DFT results

Calculations on a Mo atom (in F6Mo; bonded to 6 F, and to O of the surface) of reacted MoF6 (split into F5MoO (with O from the slab, on Ga) and F (on Ga)) on (010)-oriented β-Ga2O3 with a hydroxylated surface (terminal OH: 5.8 × 10¹⁴ cm⁻², bridging OH: 5.8 × 10¹⁴ cm⁻²) (surface coverage 0.73 nm⁻²) with r2SCAN ΔSCF on r2SCAN+rVV10 geometries (remark: not checked against measurements; other products may be lower; less sure for a transition metal in a compound) yield an initial-state component of the Mo 3d5/2 binding energy shift with respect to Mo coordinated by 6 F atoms in gaseous MoF6 of -2.79 eV.